compound; space group; system; functional; result
monoclinic Ag2HgGeTe2S2; C2; -; r2SCAN+rVV10 with HSE06 band edges; "p-type doping limit above the VBM 0.18 eV; n-type doping limit (E_CBM − E_F) 0.10 eV"
rhombohedral Sr3CaRhO6; R-3c; (02-21) surface plane, terminated by O over SrCaO (out of SrCaO2) and O; DFT (r2SCAN); work function 3.4 eV
monoclinic Ca4GeN4; P21/c; (100) surface plane, terminated by Ca over N; DFT (r2SCAN); "occupied surface-state energy relative to the VBM 0.20 eV; empty surface state depth below E_C 0.36 eV; tensile surface stress τ averaged over in-plane directions 1.0 N/m"
monoclinic KAgHfTe2Se; P21/m; N-on-Te substitution (NTe), 2e site (0.41, 0.25, 0.63); r2SCAN+rVV10 with HSE06 band edges; "charge-state transition level (0/−) referenced to the VBM 0.03 eV; charge-state transition level (0/−) under the CBM 0.59 eV"